{"formula": "YCuTl₅", "sg": "P4/mmm", "xc": "HSEsol", "calculated electronic band gap [eV]": 0.00}
{"formula": "Nb3Au", "sg": "Pm-3n", "case": "+1.5% biaxial strain in the (111) plane", "xc": "hybrid DFT (HSE06)", "density of states within about 0.2 eV of the Fermi energy [states/eV per atom]": 1.235, "strain-induced change in total energy [meV per atom]": 4.278, "avg. in-plane stress (+ = tension) [GPa]": 2.983}
{"formula": "GeS", "sg": "P21/m", "xc": "rVV10", "density of states within about 0.4 eV of the Fermi energy [states/eV per atom]": 0.115, "highest Γ-point phonon frequency of the simulation cell [cm-1]": 392.7}
{"formula": "PtTeCl₂", "sg": "P2₁/m", "xc": "DSH", "calculated min. direct gap [eV]": 2.579}